Computed values

gaseous AlCl3, name: aluminium trichloride
functional: ωB97X-D3(BJ)
harmonic vibrational frequency of mode 1 of 6 (ascending order): 145 1/cm
harmonic vibrational frequency of mode 2 of 6 (ascending order): 145 1/cm
harmonic vibrational frequency of mode 3 of 6 (ascending order): 206 1/cm
harmonic vibrational frequency of mode 4 of 6 (ascending order): 393 1/cm
harmonic vibrational frequency of mode 5 of 6 (ascending order): 636 1/cm
harmonic vibrational frequency of mode 6 of 6 (ascending order): 637 1/cm